Computed values

Q: What does DFT-PBEsol give for Sigma-3 (110)/(114)[11̄0] asymmetric tilt grain boundary in face-centered cubic Al (remark: not checked against measurements)?
A: The work of separation is 2.01 J m⁻².